PET-OMat-S+D3(BJ) (machine-learned potential) predicts that Y2ScH3I6 [Cm, No. 8] has an atomic volume of 25 Å^3/atom.
rev-vdW-DF2 predicts that Ba2Cd2P2BrCl [Pm, No. 6] has an atomic volume of 30 Å^3/atom.